Simulation summary

r2SCAN on HSE06 geometries predicts that Ti replacing Ga neighboring Li replacing Ga in beta-Ga₂O₃ (space group C2/m, no. 12) (charge +1, spin 1, on the Ga site with 4 O at a mean 1.84 Å and the Ga site with 6 O at a mean 2.00 Å, about C1 symmetry, nucleus: O with 3 Ga at 1.85 to 2.01 Å, 3.93 Å from the atom with the most spin) has a ¹⁷O quadrupole coupling constant of 1.99 MHz and a spin density integrated over the atom's Voronoi cell of 0.198 electrons. DD-PBE0 on HSE06 geometries predicts that N replacing O neighboring Al replacing Hf in orthorhombic HfO₂ (space group Pca2₁, no. 29) (charge -1, spin 1/2, on the O site with 3 Hf at a mean 2.10 Å, about C1 symmetry, nucleus: O with 3 Hf at 2.02 to 2.10 Å, 2.9 Å from the atom with the most spin) (remark: the electron may be partly the host's own; the sign means little, as η is near 1) has a ¹⁷O quadrupole coupling constant of -0.97 MHz. r2SCAN on HSE06 geometries predicts that Cl on O's site next to Mg on Al's site in alpha-Al2O3 (space group R-3c) (charge +1, spin 1/2, about C1 symmetry, nucleus: O with 3 Al at 1.85 to 1.96 Å and 1 Mg at 2.22 Å, 2.65 Å from the atom with the most spin) (remark: this charge is never the stable one) has a ¹⁷O quadrupole coupling constant of 2.90 MHz and a spin density integrated over the atom's Voronoi cell of 0.036 electrons. r2SCAN on HSE06 geometries predicts that Fe on Ge's site in rutile GeO2 (space group P42/mnm) (charge -1, spin 5/2, about D2h symmetry, nucleus: O with 3 Ge at 1.87 to 1.89 Å, 4.37 Å from the atom with the most spin, mean of 2 alike) has a ¹⁷O quadrupole coupling constant of 7.55 MHz and a spin density integrated over the atom's Voronoi cell of 0.007 electrons. DD-PBE0 on HSE06 geometries predicts that an O-site vacancy neighboring Sc replacing Zr in monoclinic ZrO₂ (charge 0, spin 1/2, on the O site with 3 Zr at a mean 2.09 Å, about C1 symmetry, nucleus: O with 4 Zr at 2.11 to 2.28 Å, 4.97 Å from the atom with the most spin) (remark: the sign means little, as η is near 1) has a ¹⁷O quadrupole coupling constant of -0.69 MHz. HSE06 hybrid DFT predicts that Sn on Si's site next to interstitial Li in α-quartz SiO2 (space group P3221) (charge 0, spin 1/2, about C1 symmetry, nucleus: O with 1 Si at 1.60 Å, 1 Li at 1.83 Å and 1 Sn at 2.11 Å, 2.11 Å from the atom with the most spin) (remark: the sign means little, as η is near 1) has a ¹⁷O quadrupole coupling constant of 3.20 MHz and an electric field gradient asymmetry parameter of 0.97. r2SCAN on HSE06 geometries gives F replacing O neighboring F replacing O in rock-salt MgO (charge +1, spin 1/2, about D2h symmetry, nucleus: O with 6 Mg at 2.02 to 2.14 Å, 2.02 Å from the atom with the most spin, mean of 4 alike) (remark: this charge is never the stable one; the sign means little, as η is near 1) a ¹⁷O quadrupole coupling constant of -0.28 MHz. PBEsol on HSE06 geometries gives an O self-interstitial neighboring Zr replacing La in hexagonal La₂O₃ (charge +2, spin 1/2, about C1 symmetry, nucleus: O with 1 O at 1.33 Å, 1 Zr at 2.33 Å and 3 La at 2.57 to 2.97 Å, part of the defect and with the most spin) (remark: the sign means little, as η is near 1) a ¹⁷O quadrupole coupling constant of 12.5 MHz. r2SCAN on HSE06 geometries gives Y replacing Hf in HfZrO₄ (space group Pc, no. 7) (polar orthorhombic phase, Hf and Zr in alternate (001) planes, charge 0, spin 1/2, about C1 symmetry, nucleus: O with 2 Hf at 2.06 to 2.12 Å and 1 Zr at 2.18 Å, 2.7 Å from the atom with the most spin) (remark: a lower, rearranged state exists; the defect's images may have set the spin's place) a ¹⁷O quadrupole coupling constant of 0.78 MHz and a spin density integrated over the atom's Voronoi cell of 0.061 electrons. r2SCAN on HSE06 geometries gives Os replacing Ti in rutile (TiO₂) (charge +1, spin 3/2, about D2h symmetry, nucleus: O with 3 Ti at 1.95 to 1.96 Å, 4.08 Å from the atom with the most spin, mean of 8 alike) a ¹⁷O quadrupole coupling constant of 1.32 MHz and a spin density integrated over the atom's Voronoi cell of 0.003 electrons. r2SCAN on HSE06 geometries gives P replacing Si neighboring La replacing Hf in zircon-type HfSiO₄ (charge +1, spin 1/2, about C2v symmetry, nucleus: O with 1 Si at 1.62 Å, 1 Hf at 2.15 Å and 1 La at 2.43 Å, with the most spin, mean of 2 alike) (remark: not a gapped ground state in this method) a ¹⁷O quadrupole coupling constant of 2.86 MHz and a spin density integrated over the atom's Voronoi cell of 0.114 electrons. r2SCAN on HSE06 geometries predicts that a Zn-site vacancy neighboring S replacing O in B4 ZnO (charge +1, spin 1/2, about C1 symmetry, nucleus: O with 4 Zn at 1.92 to 1.99 Å, 3.15 Å from the atom with the most spin) has a ¹⁷O quadrupole coupling constant of -0.40 MHz and a spin density integrated over the atom's Voronoi cell of 0.022 electrons. PBEsol on HSE06 geometries gives a Zr-site vacancy neighboring P replacing Si in tetragonal ZrSiO₄ (space group I4₁/amd, no. 141) (charge 0, spin 1/2, about C1 symmetry, nucleus: O with 1 Si at 1.63 Å and 2 Zr at 2.13 to 2.33 Å, 2.76 Å from the atom with the most spin) (remark: this charge is never the stable one; the sign means little, as η is near 1) a ¹⁷O quadrupole coupling constant of 2.46 MHz. r2SCAN on HSE06 geometries gives Rh replacing Ti in tetragonal SrTiO₃ (space group I4/mcm, no. 140) (charge +1, spin 1, about C1 symmetry, nucleus: O with 1 Rh at 1.86 Å, 1 Ti at 2.14 Å and 2 Sr at 2.68 to 2.75 Å, 1.86 Å from the atom with the most spin) (remark: some of the distortion may be the host's own) a ¹⁷O quadrupole coupling constant of -3.64 MHz and a spin density integrated over the atom's Voronoi cell of 0.308 electrons. r2SCAN on HSE06 geometries gives interstitial H neighboring Al replacing Y in cubic Y₂O₃ (charge 0, spin 1/2, on the Y site with 6 O at a mean 2.28 Å, about C1 symmetry, nucleus: O with 4 Y at 2.24 to 2.30 Å and 1 H at 2.45 Å, 2.45 Å from the atom with the most spin) (remark: this charge is never the stable one) a ¹⁷O quadrupole coupling constant of 1.02 MHz and a spin density integrated over the atom's Voronoi cell of 0.031 electrons.